First-principles data

crystal, space group, theory, result
Li3BiCuO5, P-1, DFT-r2SCAN, ΔHf -1.5 eV atom⁻¹
SiONH, Cc, DFT-HSE06, net magnetization 0.0 μ_B/atom